First-principles data

rhombohedral TlPuCl6 in No. 148 was studied in r2SCAN+U, where its site-resolved magnetic moment (Pu) equals 3.34 μ_B and its site-resolved magnetic moment (Cl) equals -0.08 μ_B.

orthorhombic EuThF6 in No. 67 was studied in DFT (r2SCAN), where its site-resolved magnetic moment (Eu) equals 6.77 μ_B.